Relaxed structures from a DFT study of C on O's site in MgZnO2 (Pmc21)

They can include metastable forms and reference structures, such as a clean host or a free molecule. Learned potentials proposed many of the starting structures, and made any amorphous part.

A periodic cell (CMg40O79Zn40, charge +2), relaxed in r2SCAN with forces of up to 0.13 eV/Å left:
160
Lattice="13.0582 0 0 6.5291 5.614 -10.3053 6.5291 11.228 5.1527" pbc="T T T"
Mg 6.549 4.601 -7.818
Zn 18.605 7.529 -7.824
Zn 14.463 7.585 -7.768
Mg 9.855 10.267 -7.809
Mg 16.381 10.262 -7.784
Mg 19.701 10.341 -7.77
Mg 13.054 4.644 -7.725
Mg 16.299 4.569 -7.722
Mg 9.798 4.678 -7.739
Zn 8.021 7.401 -7.714
Zn 11.362 7.482 -7.724
Mg 13.107 10.302 -7.709
O 11.477 9.372 -7.174
O 18.072 9.437 -7.222
O 21.298 9.375 -7.198
O 13.062 12.189 -7.193
O 22.89 12.151 -7.216
O 13.025 6.518 -7.101
O 9.74 6.552 -7.132
O 14.752 9.364 -7.126
O 16.346 12.124 -7.14
O 19.638 12.192 -7.148
O 16.139 6.331 -6.572
C 17.278 6.917 -6.493
Zn 17.979 9.616 -5.309
Zn 8.174 3.756 -5.172
Zn 11.427 3.759 -5.155
Mg 6.584 6.58 -5.219
Mg 9.757 6.593 -5.163
O 17.663 7.228 -5.229
Zn 8.22 9.391 -5.225
Zn 11.437 9.386 -5.181
Mg 13.06 12.238 -5.206
Mg 16.328 12.209 -5.172
Mg 19.633 12.229 -5.176
Mg 22.884 12.208 -5.223
Zn 14.734 14.986 -5.182
Zn 17.988 14.981 -5.161
Zn 21.259 14.994 -5.169
Zn 24.487 15.001 -5.218
Zn 4.888 3.725 -5.126
Zn 14.663 3.687 -5.127
Mg 12.986 6.571 -5.13
Zn 14.681 9.368 -5.138
O 9.787 4.721 -4.563
O 6.518 4.752 -4.6
O 8.117 7.52 -4.564
O 11.373 7.51 -4.578
O 9.813 10.35 -4.581
O 16.345 10.302 -4.573
O 19.616 10.316 -4.59
O 13.065 10.364 -4.597
O 11.433 13.135 -4.595
O 14.7 13.105 -4.591
O 17.978 13.084 -4.59
O 21.267 13.111 -4.591
O 13.073 15.924 -4.603
O 16.355 15.92 -4.555
O 13.067 4.704 -4.533
O 19.628 15.916 -4.541
O 22.884 15.97 -4.512
O 16.305 4.504 -4.368
Mg 16.054 6.398 -4.37
O 14.534 7.543 -4.442
Zn 4.947 1.826 -2.582
Zn 14.707 1.831 -2.585
Zn 8.188 1.867 -2.598
Zn 11.45 1.872 -2.6
Mg 6.558 4.641 -2.616
Mg 13.056 4.64 -2.558
Mg 9.808 4.662 -2.589
Zn 8.182 7.515 -2.577
Zn 11.382 7.508 -2.59
Mg 9.805 10.304 -2.606
Mg 13.041 10.335 -2.617
Mg 16.321 10.309 -2.599
Mg 19.609 10.288 -2.613
Zn 11.428 13.127 -2.607
Zn 14.702 13.116 -2.604
Zn 17.969 13.121 -2.598
Zn 21.23 13.085 -2.601
Zn 14.487 7.601 -2.458
Mg 16.348 4.465 -2.408
O 16.287 6.507 -2.201
Zn 17.971 7.501 -2.088
O 8.179 3.749 -2.006
O 11.422 3.743 -1.992
O 6.539 6.515 -1.996
O 9.775 6.533 -1.985
O 8.172 9.388 -2.016
O 11.438 9.39 -2.017
O 17.954 9.391 -2.038
O 14.682 9.45 -1.986
O 19.592 12.147 -2.006
O 9.815 12.173 -1.986
O 13.059 12.192 -1.998
O 16.331 12.169 -2.007
O 11.443 15.035 -1.971
O 14.691 15.002 -2.004
O 17.948 14.993 -1.99
O 21.205 14.962 -1.964
O 4.992 3.704 -1.95
O 14.648 3.699 -1.943
O 12.986 6.513 -1.946
Mg 13.128 0.952 -0.058
Mg 16.263 6.541 -0.068
Mg 3.321 0.947 -0.008
Mg 6.579 0.933 -0.009
Mg 9.866 0.987 0.001
Zn 4.988 3.71 0.033
Zn 8.21 3.735 -0.031
Zn 14.686 3.701 0.038
Zn 11.464 3.755 -0.01
Mg 6.596 6.532 0.023
Mg 9.813 6.579 -0.015
Mg 13.028 6.584 0.016
Zn 8.188 9.373 -0.023
Zn 11.434 9.376 -0.023
Zn 14.681 9.412 0.01
Zn 17.955 9.438 0.016
Mg 9.812 12.186 -0.011
Mg 13.073 12.196 -0.025
Mg 16.329 12.222 -0.035
Mg 19.589 12.183 -0.028
O 17.943 7.464 0.38
O 3.31 4.688 0.499
O 14.69 7.499 0.516
O 1.697 1.836 0.575
O 4.957 1.835 0.605
O 8.218 1.847 0.633
O 11.513 1.87 0.596
O 6.597 4.679 0.628
O 9.822 4.698 0.567
O 13.093 4.718 0.584
O 8.185 7.49 0.566
O 11.42 7.502 0.591
O 9.808 10.316 0.585
O 13.057 10.333 0.598
O 16.325 10.348 0.578
O 19.6 10.307 0.571
O 21.22 13.042 0.585
O 11.45 13.079 0.587
O 14.698 13.112 0.569
O 17.964 13.099 0.564
Zn 4.906 7.497 2.465
Zn 14.73 7.519 2.534
Mg 6.556 10.263 2.546
Zn 8.21 7.498 2.556
Zn 11.443 7.496 2.579
Mg 9.825 10.277 2.556
Mg 13.079 10.27 2.567
Mg 16.34 10.31 2.552
O 8.191 9.373 3.14
O 14.729 9.384 3.146
O 17.962 9.361 3.095
O 19.594 12.124 3.143
O 11.45 9.374 3.16
O 9.83 12.146 3.172
O 13.11 12.132 3.185
O 16.347 12.162 3.19

A periodic cell (CMg40O79Zn40, charge +4), relaxed in r2SCAN with forces of up to 0.15 eV/Å left:
160
Lattice="13.0582 0 0 6.5291 5.614 -10.3053 6.5291 11.228 5.1527" pbc="T T T"
Zn 7.879 7.79 -7.982
Zn 11.659 7.618 -7.775
Zn 17.578 7.682 -7.839
Mg 16.275 10.336 -7.751
Mg 9.8 10.351 -7.768
Mg 19.512 10.418 -7.752
Mg 9.792 4.55 -7.734
Mg 13.05 4.636 -7.726
Mg 16.315 4.635 -7.745
Zn 14.659 7.468 -7.696
Mg 13.051 10.312 -7.749
O 14.675 9.365 -7.175
O 17.937 9.406 -7.159
O 21.165 9.517 -7.19
O 13.079 12.185 -7.211
O 16.291 12.198 -7.205
O 13.037 6.51 -7.088
O 16.312 6.508 -7.097
O 11.396 9.392 -7.144
O 19.552 12.234 -7.12
O 22.866 12.187 -7.139
O 9.671 6.346 -6.596
C 8.501 6.843 -6.398
Zn 8.141 9.705 -5.252
Zn 14.718 14.981 -5.255
Zn 4.883 3.725 -5.152
Zn 14.692 3.75 -5.166
Zn 14.68 9.375 -5.16
Mg 13.069 12.23 -5.215
Mg 16.299 12.231 -5.207
Mg 22.877 12.251 -5.169
Zn 17.929 15.009 -5.168
Zn 21.201 14.993 -5.162
Zn 24.449 14.982 -5.224
Zn 8.169 3.676 -5.118
Zn 11.452 3.685 -5.141
Mg 13.102 6.562 -5.122
Mg 16.339 6.559 -5.127
O 8.231 7.164 -5.144
Zn 11.459 9.377 -5.144
Zn 17.91 9.39 -5.148
Mg 19.541 12.275 -5.15
O 13.048 4.697 -4.553
O 16.333 4.697 -4.558
O 14.722 7.496 -4.578
O 17.96 7.514 -4.561
O 9.803 10.327 -4.585
O 19.549 10.345 -4.579
O 13.064 10.361 -4.593
O 16.305 10.356 -4.595
O 11.453 13.126 -4.576
O 14.68 13.14 -4.584
O 17.903 13.137 -4.571
O 21.217 13.096 -4.59
O 13.067 15.929 -4.593
O 22.854 15.92 -4.554
O 6.538 4.624 -4.495
O 11.528 7.534 -4.487
O 19.562 15.924 -4.537
O 16.279 15.974 -4.516
O 9.804 4.51 -4.402
Mg 10.009 6.4 -4.445
Mg 6.502 6.521 -4.34
Mg 13.062 15.491 -2.737
Zn 4.867 1.829 -2.609
Zn 8.14 1.79 -2.584
Zn 11.426 1.827 -2.625
Zn 14.675 1.859 -2.631
Mg 13.06 4.637 -2.595
Mg 16.313 4.636 -2.599
Zn 14.689 7.5 -2.588
Mg 9.802 10.306 -2.604
Mg 13.07 10.317 -2.612
Mg 16.301 10.307 -2.612
Mg 19.566 10.314 -2.595
Zn 14.715 13.045 -2.598
Zn 11.398 13.058 -2.59
Zn 17.947 13.106 -2.583
Zn 21.205 13.129 -2.603
Mg 6.521 4.466 -2.516
Mg 9.795 4.454 -2.453
Zn 11.596 7.576 -2.487
Zn 17.801 7.569 -2.53
O 6.549 6.503 -2.238
O 9.843 6.473 -2.193
O 8.156 9.394 -2.063
O 4.848 3.705 -1.967
O 11.482 3.686 -1.951
O 14.687 3.737 -2.034
O 13.101 6.498 -1.953
O 16.303 6.505 -1.979
Zn 8.217 7.514 -2.008
O 11.428 9.423 -2.002
O 14.683 9.377 -2.02
O 17.943 9.405 -2.022
O 9.769 12.157 -2.008
O 13.056 12.178 -1.99
O 16.327 12.153 -1.979
O 19.583 12.167 -2.012
O 11.41 14.972 -1.985
O 14.698 14.955 -1.952
O 17.95 14.988 -1.968
O 21.216 14.996 -1.994
O 8.143 3.657 -1.903
Mg 13.017 0.919 -0.1
Zn 14.676 3.827 -0.097
Mg 6.462 6.511 -0.08
Mg 9.881 6.506 -0.056
Mg 6.503 0.934 -0.006
Mg 9.765 0.925 -0.031
Mg 3.226 0.965 -0.042
Zn 4.845 3.724 -0.005
Zn 11.472 3.729 -0.004
Mg 13.091 6.589 0.009
Mg 16.297 6.581 -0.006
Zn 8.167 9.442 -0.001
Zn 11.438 9.39 -0.008
Zn 14.685 9.375 -0.021
Zn 17.93 9.384 -0.018
Mg 9.786 12.204 -0.04
Mg 13.047 12.172 -0.016
Mg 16.316 12.168 -0.011
Mg 19.591 12.189 -0.043
Zn 8.14 3.689 0.068
O 8.17 7.433 0.286
O 1.557 1.899 0.515
O 11.431 7.483 0.53
O 17.959 7.474 0.505
O 19.584 10.305 0.542
O 4.843 1.838 0.641
O 8.147 1.814 0.636
O 11.434 1.827 0.62
O 3.243 4.701 0.588
O 6.496 4.677 0.571
O 9.807 4.663 0.568
O 13.057 4.71 0.609
O 14.697 7.496 0.597
O 9.794 10.326 0.56
O 13.056 10.31 0.595
O 16.316 10.304 0.584
O 14.678 13.039 0.598
O 17.959 13.044 0.565
O 11.418 13.078 0.57
O 21.215 13.095 0.551
Zn 8.155 7.505 2.441
Zn 4.897 7.51 2.515
Zn 11.406 7.554 2.538
Mg 9.787 10.298 2.526
Mg 16.309 10.272 2.549
Mg 19.574 10.267 2.509
Zn 14.691 7.531 2.587
Mg 13.046 10.277 2.566
O 8.157 9.358 3.068
O 17.953 9.374 3.115
O 19.588 12.12 3.124
O 11.395 9.405 3.155
O 14.681 9.399 3.167
O 9.761 12.145 3.168
O 13.02 12.141 3.192
O 16.329 12.138 3.174

A periodic cell (CMg40O79Zn40, charge -1, atomic moments summing to 0.6 μB), relaxed in r2SCAN:
160
Lattice="13.0582 0 0 6.5291 5.614 -10.3053 6.5291 11.228 5.1527" pbc="T T T"
Mg 6.528 4.556 -7.679
Mg 9.779 4.681 -7.709
Mg 13.058 4.664 -7.715
Mg 16.336 4.682 -7.71
Zn 8.149 7.492 -7.742
Zn 11.445 7.506 -7.735
Zn 14.668 7.506 -7.733
Zn 17.966 7.492 -7.74
Mg 19.587 10.227 -7.724
Mg 9.816 10.3 -7.732
Mg 13.056 10.294 -7.725
Mg 16.298 10.301 -7.729
C 6.529 6.588 -7.221
O 13.057 6.536 -7.121
O 9.862 6.555 -7.136
O 16.252 6.556 -7.136
O 11.439 9.39 -7.134
O 14.674 9.391 -7.133
O 17.903 9.427 -7.13
O 21.27 9.427 -7.131
O 19.588 12.128 -7.121
O 13.057 12.162 -7.117
O 16.313 12.169 -7.112
O 22.86 12.168 -7.114
Mg 9.775 6.587 -5.177
Mg 13.056 6.58 -5.155
Mg 16.338 6.589 -5.176
Zn 8.152 9.337 -5.163
Zn 17.959 9.337 -5.161
Zn 4.905 3.749 -5.147
Zn 8.153 3.746 -5.144
Zn 11.415 3.752 -5.14
Zn 14.701 3.754 -5.142
Mg 6.528 6.509 -5.116
Zn 11.415 9.359 -5.145
Zn 14.693 9.359 -5.144
Mg 13.058 12.178 -5.143
Mg 16.329 12.169 -5.141
Mg 19.588 12.164 -5.149
Mg 22.845 12.169 -5.143
Zn 14.696 14.969 -5.121
Zn 17.957 14.963 -5.129
Zn 21.22 14.963 -5.13
Zn 24.483 14.969 -5.123
O 9.784 4.713 -4.554
O 13.058 4.706 -4.557
O 16.331 4.714 -4.555
O 11.419 7.478 -4.558
O 14.693 7.478 -4.558
O 11.42 13.072 -4.559
O 14.696 13.072 -4.558
O 17.96 13.077 -4.551
O 21.216 13.077 -4.551
O 6.529 4.644 -4.47
O 8.154 7.472 -4.518
O 17.96 7.472 -4.517
O 9.787 10.303 -4.527
O 13.055 10.306 -4.54
O 16.324 10.302 -4.527
O 19.585 10.302 -4.531
O 13.06 15.895 -4.524
O 16.331 15.922 -4.538
O 19.589 15.922 -4.539
O 22.846 15.921 -4.539
Zn 4.9 1.873 -2.57
Zn 8.162 1.871 -2.568
Mg 9.789 4.675 -2.581
Mg 13.057 4.671 -2.584
Mg 16.326 4.676 -2.583
Zn 11.417 7.482 -2.575
Zn 14.691 7.482 -2.576
Mg 9.782 10.257 -2.559
Mg 13.057 10.254 -2.57
Mg 16.333 10.257 -2.559
Mg 19.587 10.277 -2.564
Zn 11.407 13.047 -2.569
Zn 14.709 13.049 -2.567
Zn 17.962 13.098 -2.557
Zn 21.222 13.099 -2.557
Zn 11.438 1.875 -2.516
Zn 14.684 1.876 -2.515
Mg 6.529 4.649 -2.519
Zn 8.151 7.49 -2.549
Zn 17.962 7.49 -2.548
O 4.883 3.752 -1.975
O 8.174 3.751 -1.974
O 11.422 3.782 -2.003
O 14.693 3.783 -2.004
O 9.789 6.541 -1.955
O 13.055 6.542 -1.967
O 16.322 6.542 -1.957
O 8.149 9.371 -1.952
O 11.421 9.362 -1.975
O 14.693 9.363 -1.975
O 17.966 9.372 -1.951
O 13.058 12.12 -1.965
O 11.391 14.906 -1.975
O 14.723 14.907 -1.973
O 17.952 14.979 -1.98
O 21.222 14.98 -1.981
O 6.528 6.528 -1.937
O 9.774 12.12 -1.945
O 16.346 12.121 -1.947
O 19.591 12.146 -1.941
Mg 6.53 0.949 -0.003
Mg 3.293 0.954 -0.001
Mg 9.768 0.953 -0.001
Zn 4.895 3.754 0.009
Zn 8.169 3.753 0.011
Zn 11.416 3.771 -0.006
Zn 14.702 3.772 -0.007
Mg 6.53 6.585 0.027
Mg 9.788 6.591 0.011
Mg 13.057 6.575 0.007
Mg 16.329 6.591 0.009
Zn 8.151 9.382 0.034
Zn 11.426 9.359 0.014
Zn 14.694 9.359 0.013
Zn 17.968 9.38 0.035
Mg 9.788 12.186 0.03
Mg 13.059 12.181 0.008
Mg 16.331 12.185 0.028
Mg 19.589 12.202 0.033
Mg 13.06 0.993 0.151
O 1.706 1.908 0.517
O 11.355 1.907 0.52
O 4.92 1.874 0.578
O 8.14 1.872 0.58
O 3.281 4.729 0.606
O 6.531 4.71 0.61
O 9.78 4.729 0.608
O 13.059 4.709 0.602
O 8.159 7.495 0.609
O 11.427 7.48 0.601
O 14.69 7.48 0.598
O 17.958 7.494 0.608
O 9.798 10.309 0.624
O 13.059 10.307 0.616
O 16.321 10.309 0.624
O 11.428 13.084 0.596
O 14.691 13.081 0.597
O 17.956 13.099 0.625
O 21.221 13.101 0.626
O 19.588 10.335 0.658
Zn 4.898 7.507 2.598
Zn 8.158 7.507 2.599
Zn 11.436 7.471 2.592
Zn 14.682 7.473 2.589
Mg 6.529 10.31 2.641
Mg 9.8 10.268 2.595
Mg 13.059 10.267 2.588
Mg 16.317 10.269 2.595
O 8.163 9.381 3.189
O 11.431 9.358 3.18
O 14.686 9.358 3.18
O 17.954 9.381 3.188
O 9.808 12.138 3.176
O 13.059 12.139 3.18
O 16.312 12.138 3.177
O 19.589 12.165 3.269

A periodic cell (CMg40O79Zn40, charge +1, atomic moments summing to 1.9 μB), relaxed in r2SCAN:
160
Lattice="13.0582 0 0 6.5291 5.614 -10.3053 6.5291 11.228 5.1527" pbc="T T T"
Mg 6.528 4.443 -7.794
Zn 8.308 7.559 -7.776
Zn 17.807 7.557 -7.775
Mg 9.799 4.648 -7.732
Mg 16.316 4.648 -7.732
Mg 13.058 4.653 -7.728
Zn 11.455 7.498 -7.732
Zn 14.66 7.497 -7.731
Mg 9.813 10.305 -7.725
Mg 13.057 10.282 -7.739
Mg 16.301 10.305 -7.724
Mg 19.586 10.279 -7.723
C 6.53 6.661 -7.211
O 9.81 6.532 -7.12
O 13.057 6.528 -7.12
O 16.305 6.531 -7.119
O 11.427 9.371 -7.142
O 14.686 9.37 -7.142
O 17.938 9.377 -7.136
O 21.234 9.379 -7.136
O 13.054 12.148 -7.126
O 19.584 12.142 -7.119
O 16.313 12.163 -7.121
O 22.853 12.163 -7.122
Zn 11.431 3.745 -5.154
Zn 14.682 3.743 -5.153
Mg 13.057 12.189 -5.154
Zn 14.706 14.968 -5.179
Zn 24.464 14.97 -5.178
Zn 4.879 3.73 -5.132
Zn 8.176 3.729 -5.131
Mg 9.806 6.566 -5.136
Mg 13.057 6.568 -5.145
Mg 16.308 6.565 -5.135
Zn 8.167 9.372 -5.132
Zn 11.426 9.361 -5.146
Zn 14.681 9.361 -5.146
Zn 17.942 9.371 -5.132
Mg 16.322 12.194 -5.148
Mg 19.587 12.189 -5.146
Mg 22.851 12.195 -5.149
Zn 17.955 14.97 -5.149
Zn 21.213 14.971 -5.15
Mg 6.528 6.57 -4.892
O 11.429 7.479 -4.563
O 14.685 7.478 -4.564
O 19.584 10.306 -4.553
O 11.428 13.1 -4.559
O 14.687 13.099 -4.558
O 17.955 13.091 -4.557
O 21.219 13.092 -4.557
O 13.057 15.917 -4.563
O 6.528 4.671 -4.536
O 9.795 4.697 -4.548
O 13.057 4.698 -4.547
O 16.318 4.696 -4.548
O 8.184 7.488 -4.547
O 17.93 7.487 -4.546
O 9.796 10.318 -4.549
O 13.055 10.317 -4.548
O 16.314 10.317 -4.549
O 16.318 15.927 -4.547
O 19.585 15.926 -4.545
O 22.852 15.927 -4.547
Zn 4.901 1.859 -2.573
Zn 8.167 1.859 -2.574
Zn 11.433 1.867 -2.584
Zn 14.693 1.866 -2.583
Mg 6.529 4.62 -2.551
Mg 9.796 4.651 -2.575
Mg 13.058 4.655 -2.578
Mg 16.32 4.651 -2.575
Zn 11.433 7.487 -2.572
Zn 14.678 7.487 -2.572
Mg 9.795 10.267 -2.572
Mg 13.058 10.27 -2.574
Mg 16.322 10.268 -2.572
Mg 19.587 10.271 -2.573
Zn 11.411 13.056 -2.573
Zn 14.711 13.057 -2.571
Zn 17.964 13.096 -2.567
Zn 21.221 13.096 -2.567
Zn 8.192 7.491 -2.537
Zn 17.921 7.491 -2.537
O 4.889 3.741 -1.982
O 8.17 3.741 -1.982
O 11.428 3.747 -1.988
O 14.688 3.747 -1.987
O 6.528 6.522 -2.022
O 9.806 6.521 -1.969
O 13.056 6.524 -1.969
O 16.307 6.522 -1.97
O 8.162 9.367 -1.987
O 11.427 9.366 -1.986
O 14.69 9.365 -1.987
O 17.955 9.367 -1.987
O 9.787 12.135 -1.966
O 13.06 12.146 -1.97
O 16.335 12.136 -1.968
O 19.592 12.141 -1.977
O 11.406 14.955 -1.975
O 14.709 14.956 -1.974
O 17.955 14.982 -1.989
O 21.219 14.982 -1.988
Mg 3.281 0.943 -0.022
Mg 9.78 0.943 -0.022
Mg 6.531 0.952 -0.001
Mg 13.06 0.954 -0.001
Zn 4.894 3.744 0.005
Zn 8.17 3.744 0.005
Zn 11.426 3.765 -0.012
Zn 14.691 3.766 -0.011
Mg 6.53 6.569 -0.026
Mg 9.802 6.571 0.004
Mg 13.058 6.569 0.004
Mg 16.316 6.571 0.003
Zn 8.165 9.361 0.007
Zn 11.434 9.356 0.006
Zn 14.692 9.355 0.006
Zn 17.96 9.361 0.007
Mg 9.792 12.178 0.006
Mg 13.061 12.178 0.005
Mg 16.331 12.179 0.005
Mg 19.59 12.184 -0.007
O 1.646 1.865 0.583
O 4.896 1.859 0.592
O 8.165 1.858 0.592
O 11.415 1.865 0.584
O 3.262 4.696 0.611
O 6.531 4.697 0.588
O 9.798 4.697 0.613
O 13.058 4.689 0.614
O 8.16 7.47 0.572
O 11.43 7.473 0.596
O 14.688 7.473 0.594
O 17.958 7.47 0.572
O 9.799 10.306 0.6
O 13.062 10.308 0.607
O 16.325 10.306 0.599
O 19.591 10.314 0.6
O 11.427 13.081 0.591
O 14.695 13.08 0.591
O 17.961 13.091 0.585
O 21.22 13.09 0.586
Zn 4.899 7.487 2.564
Zn 8.149 7.486 2.564
Zn 11.426 7.489 2.585
Zn 14.682 7.49 2.583
Mg 6.529 10.278 2.569
Mg 9.797 10.265 2.567
Mg 13.058 10.27 2.579
Mg 16.32 10.266 2.566
O 8.16 9.368 3.151
O 11.426 9.37 3.17
O 14.691 9.37 3.169
O 17.957 9.368 3.152
O 9.793 12.138 3.17
O 13.062 12.144 3.183
O 16.331 12.138 3.17
O 19.591 12.147 3.188

A periodic cell (CMg40O79Zn40, charge +3, atomic moments summing to 0.6 μB), relaxed in r2SCAN with forces of up to 0.18 eV/Å left:
160
Lattice="13.0582 0 0 6.5291 5.614 -10.3053 6.5291 11.228 5.1527" pbc="T T T"
Zn 7.556 7.642 -7.885
Mg 6.521 4.534 -7.821
Zn 17.932 7.522 -7.784
Zn 11.623 7.591 -7.756
Mg 9.749 10.29 -7.785
Mg 13.022 10.31 -7.766
Mg 16.269 10.287 -7.784
Mg 19.489 10.384 -7.773
Mg 9.799 4.575 -7.727
Mg 13.057 4.648 -7.729
Mg 16.32 4.675 -7.748
Zn 14.709 7.483 -7.723
O 14.643 9.377 -7.187
O 17.908 9.394 -7.179
O 21.116 9.456 -7.218
O 22.841 12.146 -7.155
O 13.062 12.183 -7.217
O 16.287 12.169 -7.224
O 13.062 6.524 -7.103
O 16.362 6.556 -7.142
O 11.376 9.385 -7.149
O 19.543 12.211 -7.13
O 9.811 6.382 -6.598
C 8.635 6.882 -6.426
Zn 8.138 9.679 -5.302
Zn 4.881 3.75 -5.165
Zn 14.696 3.761 -5.163
Mg 16.367 6.586 -5.173
O 8.334 7.183 -5.161
Zn 11.45 9.386 -5.156
Zn 14.682 9.39 -5.185
Zn 17.91 9.394 -5.195
Mg 13.062 12.233 -5.223
Mg 16.294 12.222 -5.225
Mg 22.862 12.234 -5.182
Mg 19.541 12.253 -5.159
Zn 14.694 14.996 -5.232
Zn 17.922 15.005 -5.168
Zn 21.197 14.987 -5.164
Zn 24.451 14.988 -5.201
Zn 8.167 3.699 -5.128
Zn 11.456 3.692 -5.139
Mg 13.13 6.58 -5.137
O 13.049 4.713 -4.552
O 16.332 4.724 -4.564
O 14.749 7.511 -4.59
O 17.973 7.533 -4.551
O 9.786 10.319 -4.588
O 19.558 10.332 -4.579
O 13.06 10.367 -4.593
O 16.307 10.358 -4.593
O 11.435 13.115 -4.595
O 14.681 13.137 -4.601
O 17.903 13.125 -4.584
O 21.209 13.09 -4.592
O 13.052 15.937 -4.595
O 22.838 15.923 -4.561
O 6.537 4.659 -4.52
O 11.57 7.553 -4.472
O 19.556 15.921 -4.543
O 16.284 15.973 -4.516
O 9.807 4.519 -4.402
Mg 10.06 6.406 -4.432
Mg 6.542 6.565 -4.429
Zn 4.853 1.841 -2.606
Zn 8.128 1.802 -2.582
Zn 11.415 1.832 -2.612
Zn 14.667 1.872 -2.618
Mg 13.062 4.65 -2.585
Mg 16.302 4.652 -2.597
Zn 14.709 7.516 -2.605
Mg 9.8 10.326 -2.61
Mg 13.068 10.336 -2.613
Mg 16.298 10.327 -2.614
Mg 19.564 10.315 -2.602
Zn 11.412 13.12 -2.608
Zn 14.68 13.113 -2.613
Zn 17.936 13.109 -2.594
Zn 21.207 13.133 -2.604
Mg 6.508 4.503 -2.545
Zn 11.615 7.598 -2.479
Zn 17.816 7.575 -2.544
Mg 9.786 4.466 -2.449
O 6.562 6.524 -2.253
O 9.849 6.492 -2.202
O 4.847 3.721 -1.981
O 11.477 3.7 -1.965
O 14.684 3.744 -2.013
O 13.119 6.516 -1.959
O 16.311 6.52 -1.976
Zn 8.222 7.532 -2.031
O 8.16 9.415 -2.044
O 11.425 9.445 -1.992
O 14.679 9.392 -2.022
O 17.937 9.418 -2.013
O 9.784 12.181 -2.011
O 13.049 12.195 -1.994
O 16.299 12.184 -1.988
O 19.579 12.173 -2.01
O 11.424 15.014 -1.997
O 14.675 15.018 -1.965
O 17.956 14.99 -1.97
O 21.226 15.007 -1.995
O 8.122 3.675 -1.925
Mg 12.999 0.942 -0.092
Zn 14.657 3.781 -0.05
Mg 6.461 6.527 -0.093
Mg 9.874 6.52 -0.06
Mg 6.478 0.936 -0.006
Mg 9.744 0.939 -0.024
Mg 3.193 0.981 -0.008
Zn 4.834 3.722 -0.012
Zn 8.119 3.697 0.047
Zn 11.448 3.724 0.001
Mg 13.088 6.596 0.003
Mg 16.291 6.577 -0.005
Zn 11.428 9.411 0.006
Zn 14.679 9.38 -0.026
Zn 17.921 9.386 -0.015
Zn 8.161 9.454 0.012
Mg 9.786 12.221 -0.042
Mg 13.04 12.191 -0.02
Mg 16.305 12.182 -0.015
Mg 19.586 12.193 -0.036
O 8.166 7.45 0.295
O 9.779 4.678 0.534
O 11.428 7.499 0.523
O 17.952 7.476 0.505
O 4.831 1.841 0.644
O 8.114 1.826 0.609
O 11.386 1.842 0.555
O 1.538 1.888 0.575
O 3.232 4.7 0.572
O 6.479 4.691 0.554
O 13.035 4.726 0.585
O 14.694 7.506 0.593
O 9.788 10.347 0.577
O 13.054 10.326 0.596
O 16.306 10.314 0.584
O 19.572 10.313 0.555
O 11.413 13.104 0.57
O 14.669 13.061 0.594
O 17.952 13.051 0.567
O 21.211 13.104 0.555
Zn 8.15 7.495 2.448
Zn 4.87 7.491 2.516
Zn 11.398 7.537 2.536
Mg 9.776 10.309 2.548
Mg 19.561 10.263 2.526
Zn 14.676 7.513 2.581
Mg 13.039 10.279 2.567
Mg 16.299 10.272 2.553
O 8.151 9.354 3.076
O 11.389 9.396 3.149
O 17.936 9.361 3.121
O 19.582 12.122 3.121
O 14.67 9.386 3.161
O 13.006 12.143 3.187
O 16.309 12.139 3.168
O 9.752 12.157 3.19
